Calculated properties

formula & space group & measured & theory & result \\
\hline
RuMg2B2 & P4/mbm & - & r²SCAN & theoretical density 4.85 g cm⁻³; cohesive energy 4.39 eV/atom; density of states at the Fermi level 0.48 per eV per atom \\
Zn(OH)2·3H2O & C2 & - & r2SCAN+rVV10 & theoretical density 2.58 g cm⁻³; E_compound − E_competing phases 23 meV atom⁻¹; cohesive energy 3.60 eV/atom \\
AlGaSc2Gd & P4_2nm & - & r²SCAN & theoretical density 5.11 g cm⁻³; E_compound − E_competing phases 70 meV atom⁻¹; cohesive energy 4.16 eV/atom; density of states at the Fermi level 0.82 per eV per atom \\
ScMnPd2 & P42/mmc & - & r²SCAN & theoretical density 7.92 g cm⁻³; E_compound − E_competing phases 34 meV atom⁻¹; cohesive energy 4.56 eV/atom; density of states at the Fermi level 0.52 per eV per atom \\
Mo5Cs3S10Br3 & Pmn2_1 & - & r2SCAN+rVV10 & theoretical density 4.16 g cm⁻³; E_compound − E_competing phases 47 meV atom⁻¹; cohesive energy 4.47 eV/atom \\
In2AgLiSe4 & P222_1 & - & r2SCAN+rVV10 & theoretical density 5.12 g cm⁻³; E_compound − E_competing phases 2 meV atom⁻¹; cohesive energy 3.37 eV/atom \\
HfBaF6 & P4_2/mcm & - & r²SCAN & theoretical density 5.25 g cm⁻³; E_compound − E_competing phases 46 meV atom⁻¹; cohesive energy 5.85 eV/atom \\
S4N2 & P4_2nm & S4N2 (phase not stated): density = 2.21 g/cm³ & r2SCAN+D4 & theoretical density 2.13 g cm⁻³; E_compound − E_competing phases 447 meV atom⁻¹ \\
TlScS2 & P63/mmc & - & r2SCAN+rVV10 & theoretical density 5.71 g cm⁻³; E_compound − E_competing phases -30 meV atom⁻¹; cohesive energy 4.79 eV/atom \\
Ba2Mn2As2O & P-4m2 & - & r²SCAN & theoretical density 5.44 g cm⁻³; E_compound − E_competing phases 51 meV atom⁻¹; cohesive energy 4.20 eV/atom \\
Ni10La3H17 & P-31m & - & PBEsol & theoretical density 6.61 g cm⁻³; density of states at the Fermi level 0.25 per eV per atom \\
In5Ni8Ti3 & Pm-3m & - & r²SCAN & theoretical density 8.63 g cm⁻³; E_compound − E_competing phases 55 meV atom⁻¹; cohesive energy 4.26 eV/atom; density of states at the Fermi level 0.60 per eV per atom \\